First-principles data

[LAK on r2SCAN geometries] amorphous InGaZnO4 of low density (5.24 g/cm³), O atom (neighbours Ga at 1.92 Å (which has 4 O), Ga at 1.94 Å (4 O), Zn at 2.00 Å (3 O), Zn at 2.34 Å (4 O); 2.68 Å from the defect) at an O vacancy (charge 0; the missing O was bonded to 2 In and 2 Zn; nearest metals In at 1.7 Å, Zn at 1.9 Å, In at 2.1 Å, Zn at 2.1 Å and Ga at 3.4 Å) (remark: such values missed their lab check; a learned potential made the glass): oxygen-17 quadrupolar coupling C_Q = 3.21 MHz, quadrupolar asymmetry parameter ηQ = 0.41